DFT-PBEsol run on monoclinic tantalum niobium vanadium nitride (Ta3Nb4VN8) (Cm), neutral vanadium-on-niobium antisite defect (site 4 of 4), supercell of 32 atoms finished: mean density of states in a window of roughly ±0.4 eV centred on E_F = 0.132 states/eV per atom
DFT-PBEsol run on BaCaHfSnO6 (I-4) (remark: doubtful) finished: reciprocal of the direction-averaged inverse hole effective mass = 1.531 m_0
DFT-r2SCAN run on hexagonal niobium sulfide (NbS) (P-6m2), (11-20) slab, film thickness 8.2 Å finished: E_surf = 1.4 J/m^2
SCAN run on Cu3Al5 (Pmm2), Ga substituting for Al (site 3 of 4), 20% Ga finished: mean density of states in a window of roughly ±0.4 eV centred on E_F = 0.308 states/eV per atom